Relaxed structures from a DFT study of these cases:
- an N vacancy with added H near the interface of SiO2 on GaN(1-100)
- an N vacancy near the interface of SiO2 on GaN(1-100)

They can include metastable forms and reference structures, such as a clean host or a free molecule. Learned potentials proposed many of the starting structures, and made any amorphous part.

A periodic cell (Ga80H5N79O70Si35, charge +2), relaxed in r2SCAN:
269
Lattice="12.7344 0 0 0 10.3688 0 -0.7418 0.9081 25.2844" pbc="T T T"
N 10.873 4.72 0.522
Ga 10.895 2.744 0.623
N 4.567 4.846 0.609
Ga 1.389 8.055 0.609
N 10.847 9.904 0.644
N 1.456 10.042 0.594
Ga 1.395 2.808 0.665
N 7.706 4.633 0.728
N 1.379 4.763 0.67
Ga 7.739 8.026 0.688
Ga 10.929 7.951 0.653
Ga 4.588 2.893 0.784
Ga 4.543 8.063 0.768
N 4.616 10.021 0.816
Ga 7.726 2.714 0.944
N 7.694 9.989 0.905
Ga 12.517 0.255 1.484
Ga 12.481 5.446 1.499
N 12.511 2.203 1.58
Ga 6.152 5.444 1.644
Ga 9.318 5.388 1.592
Ga 2.964 5.495 1.571
N 9.338 7.333 1.641
N 12.545 7.397 1.599
Ga 9.34 0.226 1.718
Ga 2.981 0.298 1.673
N 2.974 2.249 1.672
N 9.392 2.169 1.744
N 2.921 7.435 1.666
N 6.151 7.385 1.671
Ga 6.141 0.281 1.82
N 6.103 2.22 1.828
Ga 12.509 2.85 3.41
N 2.967 4.837 3.429
N 12.504 4.812 3.374
Ga 12.526 8.039 3.42
N 12.522 10.001 3.377
Ga 9.364 2.847 3.525
Ga 2.962 2.882 3.482
N 6.145 4.828 3.497
N 9.337 4.799 3.456
Ga 6.156 8.027 3.498
Ga 9.346 8.002 3.464
Ga 2.941 8.051 3.483
N 2.962 10.008 3.493
N 9.348 9.957 3.532
Ga 6.143 2.879 3.592
N 6.147 9.974 3.604
Ga 1.354 5.463 4.329
Ga 10.942 5.453 4.348
Ga 1.349 0.283 4.351
Ga 4.539 0.282 4.431
Ga 7.764 0.261 4.438
Ga 10.959 0.258 4.368
N 1.356 2.237 4.38
N 10.959 2.213 4.419
Ga 4.54 5.475 4.384
Ga 7.755 5.456 4.39
N 1.354 7.413 4.41
N 4.542 7.418 4.411
N 7.756 7.399 4.423
N 10.953 7.402 4.398
N 4.531 2.235 4.453
N 7.765 2.218 4.454
Ga 1.361 2.882 6.201
Ga 10.937 2.874 6.226
N 1.362 4.836 6.199
N 4.556 4.84 6.242
N 7.754 4.829 6.247
N 10.933 4.829 6.215
Ga 1.368 8.064 6.226
Ga 4.558 8.063 6.23
Ga 7.755 8.054 6.244
Ga 10.948 8.054 6.223
N 1.363 10.019 6.212
N 10.944 10.007 6.231
Ga 4.553 2.888 6.252
Ga 7.759 2.876 6.259
N 4.551 10.012 6.261
N 7.756 10.004 6.277
Ga 2.955 0.3 7.116
Ga 6.149 0.29 7.141
Ga 9.354 0.287 7.138
Ga 12.523 0.288 7.131
N 2.95 2.25 7.142
Ga 2.95 5.483 7.121
Ga 6.156 5.48 7.139
Ga 9.351 5.471 7.14
Ga 12.517 5.481 7.126
N 6.158 2.246 7.169
N 9.351 2.241 7.19
N 12.517 2.241 7.159
N -0.206 7.432 7.206
N 2.962 7.432 7.161
N 6.149 7.428 7.172
N 9.361 7.422 7.17
Ga 2.974 2.911 8.942
Ga -0.227 2.903 8.96
Ga 6.163 2.903 8.978
Ga 9.33 2.897 9.005
N 9.348 4.848 9.01
N -0.223 4.856 8.994
N 2.949 4.861 8.983
N 6.161 4.856 9.002
Ga -0.186 8.076 9.036
Ga 2.99 8.088 8.973
Ga 6.148 8.082 8.991
Ga 9.358 8.071 8.984
N -0.211 10.03 9.003
N 2.974 10.036 8.96
N 6.148 10.03 8.981
N 9.337 10.026 8.998
Ga 1.412 10.685 9.839
N 1.373 2.267 9.851
N 4.567 2.261 9.87
N 10.927 2.254 9.941
Ga 1.363 5.527 9.891
Ga 4.551 5.512 9.873
Ga 7.751 5.481 9.904
Ga 10.938 5.483 9.915
N 7.766 7.429 9.895
Ga 4.557 10.673 9.881
Ga 7.723 10.696 9.869
Ga 10.916 10.674 9.856
N 7.738 2.284 9.968
N 10.941 7.436 9.988
N 1.444 7.469 9.98
N 4.549 7.461 9.96
Ga 1.41 2.971 11.613
Ga 4.568 2.929 11.66
N 1.313 4.937 11.743
N 4.543 4.886 11.695
Ga 7.738 8.128 11.668
N 4.526 10.043 11.705
N 1.441 10.059 11.717
N 7.708 10.062 11.684
Ga 7.698 2.907 11.817
Ga 10.899 2.908 11.752
N 10.897 4.842 11.8
N 7.773 4.864 11.815
Ga 1.516 8.136 11.817
Ga 4.556 8.108 11.801
Ga 10.952 8.094 11.807
N 10.918 10.032 11.772
H -0.083 7.908 12.114
Ga -0.18 10.736 12.314
N 2.964 2.326 12.515
N -0.163 2.228 12.57
Ga 9.346 5.611 12.598
N 6.205 7.415 12.601
Ga 9.277 10.684 12.619
N 6.096 2.225 12.746
N 9.326 2.239 12.667
Ga 2.959 5.492 12.659
Ga 6.114 5.465 12.673
Ga 6.111 10.63 12.672
Ga 3.004 10.727 12.718
N 9.316 7.541 12.758
Ga -0.235 5.241 12.858
N 3.006 7.459 13.045
H 9.352 2.495 13.656
O 11.898 6.77 13.698
Si 2.904 2.94 14.166
O 2.815 4.526 14.165
O 6.048 4.495 14.207
O 5.969 9.611 14.183
O 9.05 9.921 14.224
H 2.87 10.339 14.175
Si 0.056 2.633 14.274
O -0.255 4.187 14.344
Si 6.22 8.035 14.251
Si 5.783 2.926 14.365
Si 9.062 8.342 14.387
O 1.557 2.256 14.754
O 4.287 2.46 14.824
O 5.045 7.101 14.872
Si 3.475 7.558 14.869
O 7.667 7.687 14.905
O 11.755 1.659 15.057
O 10.102 5.426 15.125
Si 11.205 6.675 15.161
O 10.284 7.985 15.354
O 6.672 2.235 15.487
O 3.608 8.977 15.663
O 2.591 6.572 15.8
O 8.202 4.066 16.346
O -0.471 6.67 16.331
Si 9.685 4.621 16.525
Si 11.511 2.011 16.639
O 10.642 3.356 16.681
Si 7.433 2.716 16.823
O 8.345 1.428 17.084
O 0.211 2.368 17.26
Si 3.855 9.138 17.285
O 10.812 0.801 17.424
Si 2.708 6.383 17.446
O 0.421 8.949 17.515
Si -0.024 7.398 17.715
O 2.727 10.227 17.693
O 9.83 5.616 17.757
O 3.632 7.639 17.886
O 3.354 4.997 17.959
O 5.258 9.596 17.962
O 6.613 3.106 18.142
O 1.246 6.486 18.128
Si 9.382 0.94 18.2
Si 1.392 9.809 18.509
O 11.481 7.384 18.742
O 8.956 9.901 18.793
Si 0.527 2.303 18.854
O 1.787 3.213 19.133
Si 10.173 6.496 19.074
O 0.75 0.741 19.187
Si 3.165 4.001 19.245
O 9.477 2.132 19.298
O 4.342 2.914 19.287
O 8.874 7.39 19.389
Si 5.898 2.595 19.508
Si 5.601 9.87 19.559
O 6.125 1.019 19.684
O 12.002 2.859 19.687
O 1.836 8.79 19.657
Si 8.481 8.859 19.933
O 6.86 8.961 20.076
O 10.578 5.579 20.328
Si 10.671 2.282 20.4
O 4.237 9.703 20.442
O 3.14 4.787 20.648
O 6.484 3.298 20.845
Si 2.94 8.776 20.834
O 10.983 0.787 20.875
O 3.557 7.318 20.97
O 5.562 5.709 21.182
O 8.258 5.157 21.329
O 9.359 9.129 21.281
O 10.18 3.304 21.543
Si 3.97 5.876 21.483
Si 6.741 4.687 21.63
Si 9.838 4.887 21.582
O 12.029 8.911 21.828
Si 10.712 9.871 21.815
O 2.045 9.139 22.114
Si 0.578 9.26 22.798
O 10.4 5.52 22.977
O 3.548 5.754 23.059
O 0.316 10.852 23.105
O 6.645 4.67 23.248
O 10.54 10.474 23.298
O 2.627 0.895 23.832
O 8.213 11.048 23.82
O 5.429 11.079 23.883
O 8.284 6.588 23.962
O 5.638 6.858 24.142
Si 1.089 1.287 24.245
Si 9.879 6.429 24.214
O 0.569 8.412 24.169
Si 9.739 1.061 24.285
Si 6.894 5.876 24.284
Si 4.042 6.619 24.331
O 10.068 2.629 24.388
O 0.772 2.85 24.354
O 10.447 7.904 24.39
Si 6.862 1.171 24.543
Si 4.028 1.311 24.487
O 4.077 2.906 24.531
O 3.454 8.091 24.491
H 7.084 8.735 24.468
O 6.968 2.741 24.677
H 0.654 6.024 24.992

A periodic cell (Ga80H5N79O70Si35, charge +2), relaxed in r2SCAN:
269
Lattice="12.7344 0 0 0 10.3688 0 -0.7418 0.9081 25.2844" pbc="T T T"
N 10.887 4.726 0.48
Ga 10.899 2.75 0.62
N 4.579 4.852 0.608
Ga 10.933 7.958 0.649
Ga 1.396 8.059 0.614
N 10.845 9.913 0.646
N 1.459 10.046 0.586
Ga 1.398 2.812 0.661
N 7.718 4.641 0.718
N 1.389 4.766 0.657
Ga 7.743 8.029 0.683
Ga 4.593 2.897 0.781
Ga 4.548 8.071 0.768
N 4.619 10.027 0.805
Ga 7.73 2.719 0.938
N 7.696 9.991 0.894
Ga 12.519 0.259 1.485
Ga 12.49 5.447 1.486
N 12.514 2.207 1.57
Ga 6.161 5.448 1.648
Ga 9.332 5.391 1.58
Ga 2.969 5.497 1.569
N 9.344 7.335 1.625
N 12.548 7.399 1.584
Ga 9.337 0.232 1.719
Ga 2.985 0.301 1.67
N 9.395 2.176 1.734
N 2.978 2.252 1.66
N 2.929 7.437 1.657
N 6.156 7.388 1.66
Ga 6.144 0.284 1.815
N 6.108 2.224 1.819
Ga 12.508 2.848 3.406
N 2.967 4.833 3.414
N 9.34 4.798 3.437
N 12.502 4.81 3.354
Ga 12.526 8.037 3.413
N 12.52 9.998 3.365
Ga 9.363 2.847 3.522
Ga 2.961 2.879 3.478
N 6.146 4.824 3.486
Ga 2.942 8.05 3.478
Ga 6.154 8.026 3.493
Ga 9.344 8.001 3.455
N 2.961 10.006 3.48
N 9.343 9.955 3.522
Ga 6.142 2.876 3.59
N 6.144 9.973 3.591
Ga 1.348 0.279 4.345
Ga 10.942 5.449 4.337
Ga 1.353 5.458 4.318
Ga 4.535 0.277 4.427
Ga 7.759 0.258 4.433
Ga 10.956 0.255 4.362
N 1.355 2.233 4.368
N 4.529 2.229 4.443
N 7.764 2.215 4.446
N 10.958 2.209 4.407
Ga 4.539 5.47 4.375
Ga 7.756 5.451 4.381
N 1.353 7.408 4.391
N 4.541 7.413 4.401
N 7.752 7.394 4.405
N 10.951 7.398 4.378
Ga 1.356 2.87 6.197
Ga 10.934 2.865 6.223
N 1.359 4.825 6.176
N 4.55 4.828 6.22
N 7.748 4.819 6.229
N 10.928 4.819 6.194
Ga 7.744 8.048 6.229
Ga 10.942 8.047 6.207
Ga 1.363 8.054 6.215
Ga 4.545 8.054 6.227
N 1.358 10.008 6.193
N 4.542 10.002 6.249
N 10.936 9.999 6.212
Ga 4.542 2.876 6.251
Ga 7.753 2.867 6.259
N 7.746 9.997 6.263
Ga 2.944 0.284 7.115
Ga 6.138 0.278 7.134
Ga 9.347 0.28 7.126
Ga 12.518 0.277 7.121
N 2.941 2.236 7.138
N 12.512 2.229 7.149
Ga 2.946 5.469 7.106
Ga 6.146 5.467 7.12
Ga 9.346 5.461 7.122
Ga 12.514 5.467 7.109
N 9.348 7.411 7.136
N 6.149 2.233 7.161
N 9.347 2.234 7.181
N -0.212 7.417 7.175
N 2.952 7.419 7.153
N 6.141 7.416 7.157
N 2.949 4.835 8.95
Ga 9.347 8.071 8.944
N 2.957 10.017 8.946
Ga -0.23 2.877 8.964
Ga 2.946 2.882 8.952
Ga 6.143 2.882 8.976
Ga 9.332 2.88 9.008
N -0.225 4.833 8.963
N 6.144 4.836 8.975
N 9.341 4.832 8.987
Ga -0.195 8.064 9.008
Ga 2.958 8.073 8.978
Ga 6.126 8.066 8.979
N -0.223 10.015 8.97
N 6.131 10.012 8.969
N 9.328 10.024 8.973
Ga 7.715 10.677 9.846
N 1.358 2.237 9.87
N 4.55 2.236 9.873
Ga 1.366 5.498 9.861
Ga 4.535 5.485 9.856
Ga 7.734 5.464 9.856
Ga 10.942 5.471 9.875
N 4.53 7.436 9.949
N 7.758 7.414 9.87
N 10.914 7.418 9.911
Ga 1.385 10.647 9.858
Ga 4.534 10.648 9.872
Ga 10.922 10.673 9.851
N 7.724 2.264 9.952
N 10.922 2.26 9.951
N 1.41 7.439 9.975
Ga 7.725 8.117 11.636
Ga 1.344 2.942 11.655
Ga 4.52 2.889 11.668
N 4.54 4.849 11.677
N 1.343 4.9 11.684
Ga 10.939 8.083 11.711
N 1.411 9.966 11.672
N 4.508 10.022 11.698
N 7.694 10.045 11.668
N 10.899 9.997 11.688
Ga 7.689 2.874 11.799
Ga 10.95 2.905 11.791
N 7.75 4.836 11.764
N 10.931 4.872 11.792
Ga 4.528 8.088 11.788
Ga 1.449 8.057 11.851
N 2.916 2.289 12.546
Ga 9.329 5.594 12.453
O -0.215 7.41 12.484
Ga -0.2 10.55 12.473
N -0.184 2.226 12.617
N 9.325 2.223 12.642
Ga 6.103 5.444 12.635
Ga 2.951 5.461 12.627
N 6.199 7.394 12.576
Ga 9.299 10.66 12.556
Ga -0.174 5.484 12.746
N 9.346 7.494 12.742
Ga 6.09 10.611 12.655
Ga 2.94 10.67 12.696
N 6.079 2.207 12.752
N 3.02 7.427 13.05
H 9.347 2.449 13.638
Si 2.859 2.941 14.181
O 2.82 4.53 14.155
O 6.075 4.495 14.191
H -0.121 5.17 14.242
Si 6.22 8.01 14.219
O 5.994 9.59 14.176
O 9.097 9.88 14.17
H 2.885 10.323 14.168
Si 0.075 1.833 14.321
Si 9.052 8.306 14.314
O -0.022 10.593 14.294
Si 5.759 2.933 14.351
O 4.268 2.486 14.838
Si 3.488 7.541 14.841
O 1.502 2.372 14.859
O 5.06 7.086 14.876
O 7.671 7.649 14.866
O 11.555 2.401 15.192
O 10.208 5.313 15.274
O 10.181 7.965 15.421
O 6.674 2.295 15.503
O 3.632 8.957 15.664
O 2.626 6.565 15.818
Si 10.773 6.656 16.032
O -0.452 6.854 16.406
O 8.159 4.118 16.545
Si 9.645 4.584 16.647
Si 11.501 2.258 16.797
Si 7.338 2.728 16.889
O 8.283 1.476 17.177
O 10.64 3.552 17.285
Si 3.92 9.134 17.267
O 10.788 0.944 17.402
O 0.251 2.394 17.358
Si 2.793 6.387 17.445
O 9.964 6.049 17.494
O 0.487 9.055 17.599
O 2.83 10.255 17.71
Si 0.115 7.506 17.806
O 3.71 7.642 17.896
O 3.414 4.995 17.976
O 5.322 9.592 17.96
Si 9.383 0.986 18.23
O 6.481 3.147 18.166
O 1.332 6.525 18.152
Si 1.514 9.881 18.563
O 9.026 9.906 18.783
Si 0.573 2.34 18.949
O 11.608 7.448 18.854
Si 10.262 6.629 19.128
O 1.759 3.339 19.208
O 0.904 0.802 19.287
Si 3.174 4.053 19.294
O 9.459 2.112 19.393
O 4.286 2.903 19.419
O 8.927 7.436 19.411
Si 5.854 2.602 19.563
Si 5.631 9.891 19.554
O 6.159 1.037 19.675
O 1.924 8.806 19.673
O 12.015 2.844 19.759
Si 8.511 8.917 19.955
O 6.898 8.992 20.081
O 10.528 5.465 20.171
Si 10.682 2.268 20.46
O 4.278 9.764 20.454
O 3.136 4.896 20.654
O 11.023 0.775 20.906
O 6.497 3.287 20.878
Si 3.005 8.82 20.874
O 3.675 7.393 21.035
O 5.587 5.706 21.183
O 8.263 5.16 21.292
O 9.386 9.145 21.3
Si 9.835 4.886 21.549
Si 4.009 5.922 21.516
O 10.197 3.314 21.583
Si 6.755 4.686 21.644
O 12.052 8.897 21.842
Si 10.746 9.87 21.856
O 2.071 9.164 22.126
Si 0.604 9.264 22.812
O 10.422 5.613 22.879
O 3.56 5.761 23.073
O 0.324 10.854 23.1
O 6.677 4.672 23.253
O 10.557 10.48 23.323
O 2.63 0.912 23.823
O 8.219 11.054 23.808
O 8.298 6.589 23.928
O 5.432 11.087 23.869
O 5.651 6.86 24.122
Si 1.091 1.295 24.244
Si 9.893 6.451 24.182
O 0.593 8.409 24.171
Si 9.738 1.07 24.297
O 0.765 2.856 24.342
Si 6.911 5.888 24.285
Si 4.057 6.629 24.344
O 10.066 2.639 24.378
O 10.449 7.928 24.367
Si 6.865 1.174 24.537
Si 4.033 1.321 24.482
O 4.084 2.916 24.521
O 3.474 8.103 24.483
H 7.09 8.739 24.46
O 6.973 2.743 24.67
H 0.667 6.027 24.98

A periodic cell (Ga80H5N79O70Si35, charge +2), relaxed in r2SCAN:
269
Lattice="12.7344 0 0 0 10.3688 0 -0.7418 0.9081 25.2844" pbc="T T T"
N 10.869 4.723 0.532
Ga 10.892 2.749 0.628
N 4.566 4.851 0.603
Ga 10.928 7.951 0.645
Ga 1.389 8.055 0.612
N 10.846 9.907 0.642
N 1.458 10.041 0.585
Ga 1.392 2.809 0.651
N 7.705 4.639 0.732
N 1.376 4.764 0.661
Ga 7.739 8.028 0.682
Ga 4.587 2.897 0.771
Ga 4.542 8.069 0.764
N 4.616 10.025 0.803
Ga 7.725 2.717 0.933
N 7.694 9.99 0.895
Ga 12.517 0.256 1.476
Ga 12.481 5.448 1.497
N 12.512 2.204 1.571
Ga 6.148 5.448 1.644
Ga 9.315 5.392 1.596
Ga 2.961 5.496 1.564
N 9.338 7.336 1.635
N 12.543 7.399 1.593
Ga 9.337 0.228 1.711
Ga 2.982 0.301 1.662
N 9.387 2.171 1.74
N 2.973 2.252 1.657
N 2.923 7.436 1.662
N 6.149 7.389 1.663
Ga 6.141 0.284 1.808
N 6.101 2.223 1.815
Ga 12.507 2.851 3.401
N 2.963 4.837 3.419
N 12.501 4.813 3.37
Ga 12.523 8.04 3.413
N 12.52 10.002 3.366
Ga 9.357 2.849 3.519
Ga 2.96 2.883 3.469
N 6.138 4.83 3.493
N 9.332 4.801 3.456
Ga 6.149 8.029 3.49
Ga 9.341 8.005 3.456
Ga 2.939 8.053 3.477
N 2.96 10.01 3.48
N 9.341 9.958 3.523
Ga 6.137 2.881 3.58
N 6.141 9.975 3.588
Ga 1.349 0.285 4.337
Ga 1.352 5.464 4.323
Ga 10.939 5.454 4.343
Ga 4.535 0.283 4.419
Ga 7.754 0.263 4.423
Ga 10.955 0.26 4.354
N 1.355 2.238 4.366
N 4.527 2.235 4.44
N 7.756 2.219 4.442
N 10.955 2.214 4.405
Ga 4.533 5.476 4.379
Ga 7.748 5.457 4.386
N 1.352 7.414 4.4
N 4.537 7.419 4.408
N 7.748 7.399 4.41
N 10.949 7.402 4.386
Ga 1.36 2.882 6.187
Ga 4.546 2.888 6.24
Ga 7.746 2.877 6.247
Ga 10.93 2.875 6.212
N 1.359 4.835 6.19
N 4.544 4.839 6.235
N 7.745 4.83 6.242
N 10.929 4.829 6.208
Ga 1.366 8.065 6.216
Ga 4.546 8.062 6.228
Ga 7.741 8.055 6.228
Ga 10.943 8.056 6.208
N 1.363 10.019 6.195
N 4.547 10.01 6.246
N 10.936 10.008 6.212
N 7.739 10.003 6.257
Ga 2.955 0.296 7.104
Ga 6.139 0.288 7.133
Ga 9.338 0.289 7.108
Ga 12.519 0.288 7.107
N 2.947 2.248 7.131
N 12.513 2.24 7.134
Ga 2.94 5.481 7.123
Ga 6.144 5.478 7.129
Ga 9.347 5.471 7.13
Ga 12.515 5.482 7.117
N 9.35 7.419 7.14
N 6.148 2.244 7.161
N 9.339 2.244 7.167
N -0.208 7.432 7.187
N 2.951 7.43 7.167
N 6.14 7.427 7.165
Ga -0.229 2.908 8.93
Ga 2.97 2.914 8.931
Ga 9.343 8.07 8.942
N 2.977 10.024 8.939
Ga 6.148 2.895 8.972
Ga 9.31 2.907 8.98
N -0.222 4.857 8.98
N 2.937 4.864 8.985
N 6.144 4.85 8.99
N 9.348 4.855 9.008
Ga -0.187 8.077 9.013
Ga 2.971 8.078 8.987
Ga 6.132 8.082 8.983
N -0.218 10.029 8.972
N 6.134 10.027 8.974
N 9.313 10.023 8.955
N 1.367 2.26 9.812
Ga 1.412 10.685 9.802
Ga 10.896 10.703 9.787
N 4.555 2.254 9.874
N 10.914 2.272 9.881
Ga 1.345 5.508 9.921
Ga 4.54 5.507 9.873
Ga 7.735 5.48 9.876
Ga 10.955 5.469 9.923
N 7.758 7.428 9.877
N 10.932 7.425 9.93
Ga 4.545 10.664 9.885
Ga 7.715 10.689 9.854
N 7.726 2.278 9.956
N 1.412 7.457 10.015
N 4.54 7.457 9.968
Ga 1.399 2.911 11.586
Ga 7.732 8.12 11.649
N 1.484 10.072 11.644
N 10.839 10.095 11.645
Ga 10.888 2.85 11.706
Ga 4.556 2.924 11.665
N 4.54 4.88 11.697
Ga 10.869 8.184 11.667
N 4.524 10.037 11.72
N 7.691 10.052 11.675
Ga 7.677 2.9 11.806
N 10.939 4.802 11.825
N 1.306 4.878 11.751
N 7.755 4.856 11.784
Ga 4.564 8.101 11.814
Ga 1.557 8.16 11.83
Ga -0.196 10.577 12.287
N -0.194 2.097 12.523
N 2.952 2.325 12.527
Ga 9.355 5.582 12.485
N 9.303 2.241 12.649
Ga 2.94 5.485 12.643
N 6.221 7.407 12.607
O -0.188 8.188 12.577
Ga 9.26 10.692 12.589
Ga 6.11 5.46 12.67
N 9.358 7.499 12.704
Ga 6.106 10.625 12.677
Ga 2.985 10.73 12.71
N 6.082 2.221 12.762
Ga -0.188 4.873 13.057
N 3.034 7.451 13.058
H -0.28 7.449 13.351
H 9.352 2.51 13.633
O 12.244 6.398 14.043
Si -0.006 2.758 14.143
Si 2.868 2.964 14.166
O 6.047 4.496 14.21
O 2.787 4.554 14.175
O 6.037 9.604 14.195
O 9.169 9.866 14.181
H 2.791 10.34 14.166
Si 6.274 8.026 14.258
Si 9.146 8.285 14.325
Si 5.761 2.931 14.381
O 1.465 2.361 14.734
O 4.251 2.485 14.833
O 5.089 7.111 14.896
Si 3.513 7.559 14.88
O 7.743 7.664 14.873
O 11.62 1.98 15.05
O 10.409 7.899 15.232
O 10.228 5.303 15.271
Si 11.28 6.556 15.332
O 6.639 2.257 15.524
O 3.648 8.991 15.657
O 2.611 6.602 15.834
O 8.261 4.012 16.398
O 12.209 6.631 16.591
Si 11.521 2.087 16.682
Si 9.705 4.615 16.688
Si 7.424 2.698 16.859
O 10.713 3.43 17.024
O 8.3 1.385 17.125
O 0.264 2.293 17.262
Si 3.876 9.166 17.28
O 10.799 0.815 17.351
Si 2.744 6.421 17.482
O 0.383 8.971 17.623
O 2.72 10.232 17.671
O 9.757 5.72 17.829
Si -0.006 7.418 17.905
O 3.682 7.671 17.898
O 3.395 5.028 17.969
O 5.264 9.646 17.972
Si 9.396 0.901 18.188
O 6.619 3.129 18.175
O 1.312 6.537 18.228
Si 1.417 9.839 18.546
O 9.02 9.84 18.774
Si 0.557 2.316 18.866
O 11.509 7.389 18.946
O 1.773 3.292 19.117
Si 3.181 4.022 19.243
Si 10.176 6.5 19.19
O 0.833 0.779 19.257
O 9.493 2.06 19.322
O 4.324 2.897 19.267
Si 5.882 2.605 19.524
O 8.884 7.377 19.551
Si 5.613 9.893 19.571
O 6.14 1.037 19.703
O 12.008 2.855 19.672
O 1.876 8.813 19.678
Si 8.498 8.882 19.974
O 6.878 8.992 20.08
Si 10.701 2.244 20.402
O 10.583 5.494 20.367
O 4.26 9.722 20.47
O 3.187 4.786 20.656
O 11.073 0.761 20.869
O 6.43 3.3 20.878
Si 2.972 8.783 20.857
O 3.591 7.324 20.954
O 5.599 5.738 21.192
O 9.352 9.206 21.32
O 8.27 5.08 21.375
Si 4.004 5.889 21.485
O 10.202 3.234 21.571
Si 9.848 4.813 21.628
Si 6.735 4.678 21.659
Si 10.744 9.88 21.834
O 12.035 8.883 21.853
O 2.064 9.109 22.137
Si 0.593 9.236 22.809
O 10.409 5.474 23.011
O 3.564 5.769 23.054
O 0.335 10.831 23.098
O 6.609 4.675 23.274
O 10.572 10.503 23.307
O 2.634 0.903 23.819
O 8.222 11.044 23.812
O 5.435 11.082 23.872
O 8.287 6.574 23.951
Si 1.094 1.282 24.235
Si 9.879 6.417 24.221
O 5.643 6.881 24.152
O 0.575 8.392 24.18
Si 9.743 1.071 24.286
O 0.766 2.844 24.341
Si 6.89 5.887 24.293
Si 4.046 6.631 24.331
O 10.059 2.64 24.391
O 10.443 7.897 24.382
Si 6.87 1.17 24.533
Si 4.035 1.316 24.476
O 4.085 2.911 24.519
O 3.452 8.1 24.487
H 7.1 8.739 24.462
O 6.984 2.739 24.668
H 0.648 6.033 24.986
